scalar-relativistic r2SCAN gives an isolated Sc⁰–Au⁰ atom pair (positive sign corresponds to δ+ on Au, lowest electronic state obtained) an electric dipole moment at an internuclear distance of 2.2 Å of -1.39 D.